Calculated properties

compound	space group	theory	HSE06 I$_{IR}$ of the most intense line [km/mol per formula unit]	volume-normalized sum of all IR mode intensities calculated with HSE06 [km/mol per Å³]	fraction of the total IR intensity in the strongest line (HSE06) [%]	highest Γ-point phonon frequency without LO–TO splitting (HSE06) [cm⁻¹]
Rb2TiO3	Cmce	hybrid DFT (HSE06)	1127	30.39	31	868